Simulation summary

Within OFR2, AgTaS3 (Cmcm) is found to have a DOS within ~0.4 eV of E_F of 0.053 states/eV per atom.
The Ge_As defect in Ba4As (Pm-3m, No. 221) (12.5% Ge) was studied in r2SCAN meta-GGA, where its DOS within ~0.4 eV of E_F equals 1.012 states/eV per atom.
Within HSE06 hybrid DFT, WMo2O6 (P42/mnm, No. 136) is found to have a DOS within ~0.4 eV of E_F of 0.250 states/eV per atom.
A neutral Ru-on-Hf antisite in Sc2HfRu3 (P-3m1) (36-atom cell) was studied in DFT (PBEsol), where its DOS within ~0.4 eV of E_F equals 0.673 states/eV per atom.
Within SG4, BaSc2Pt2 (I4/mmm, No. 139) is found to have a DOS within ~0.4 eV of E_F of 0.833 states/eV per atom.
Within DFT (PBEsol), Mo substituting for Co in L10 CoPt (P4/mmm) (1 in 16) is found to have a DOS within ~0.4 eV of E_F of 1.151 states/eV per atom, a spin polarisation in the vicinity of the Fermi level of -54.77 %, a net spin magnetic moment per cell of 31.91 Bohr magnetons and a maximum atom-resolved spin moment of 1.931 Bohr magnetons.
Within rMS-RPBEl, Hf4GePN2 (P-6m2, No. 187) is found to have a DOS within ~0.4 eV of E_F of 0.322 states/eV per atom.
Ba4Rh2AuZn (P-6m2, No. 187) was studied in DFT (PBEsol), where its DOS within ~0.4 eV of E_F equals 0.810 states/eV per atom.